DFT results

Compound  Space group  Theory  Result
Ca<sub>2</sub>AlNbO<sub>6</sub>  P2<sub>1</sub>/c, no. 14  r²SCAN  heat of formation -3.29 eV atom⁻¹
Y<sub>3</sub>PdZn  Fmmm, no. 69  r²SCAN  magnetic moment per atom 0.03 μ_B/atom
C<sub>8</sub>H<sub>9</sub>ClN<sub>4</sub>O  P-1, no. 2  r2SCAN+rVV10  energy separation between the two highest valence bands 0.08 eV
ScCoSi<sub>2</sub>  Cmcm, no. 63  r²SCAN  real relative permittivity (n² − k²) at 633 nm 3.2; imaginary part of the dielectric function at 633 nm 21